Computed values

Fe6RhIr3 in P21/m, #11 by r2SCAN → Rh magnetic moment 1.11 μB
TlIn2NpBr6 in R3, #146 by r²SCAN+U → Np magnetic moment 3.77 μB
CaYNiS3 in Cmcm, #63 by r2SCAN → Ni magnetic moment 0.83 μB
TiNbI6 in C2/m, #12 by r²SCAN+U+rVV10 → Nb magnetic moment 1.27 μB
MgCr2S4 (magnesium thiochromite) in Fd-3m, #227 by r2SCAN → Cr magnetic moment 2.80 μB, S magnetic moment -0.07 μB
Na4PuO4(OH)3·2H2O in P-1, #2 by r2SCAN → Pu magnetic moment 0.98 μB
IrPt6Zn in C2/m, #12 by r2SCAN → Ir magnetic moment 0.30 μB
Sc2CrGa3 in P63/mmc, #194 by r2SCAN → Sc magnetic moment -0.04 μB, Cr magnetic moment 2.98 μB, Ga magnetic moment -0.03 μB
ordered YMg0.5Zn0.5 in P4/mmm, #123 by r2SCAN → Y magnetic moment 0.05 μB
TiNiPt3 in C2/m by r2SCAN → Ti magnetic moment -0.09 μB, Ni magnetic moment 0.68 μB
In3TiCl6 in P21/c, #14 by r²SCAN+U+rVV10 → Ti magnetic moment 0.83 μB
RbCeCuBr6 in P-1, #2 by r²SCAN+rVV10 → Ce magnetic moment 0.73 μB, Cu magnetic moment -0.40 μB
Gd3CoGe2 in Pnma by r2SCAN → Co magnetic moment -1.53 μB
Ti4FeIr5 in P4/mmm, #123 by r2SCAN → Fe magnetic moment 3.12 μB
Rb2NaCaF6 in Fm-3m by r2SCAN → F magnetic moment 0.17 μB
TiNb3Se6 in P6322, #182 by r2SCAN → Ti magnetic moment 0.85 μB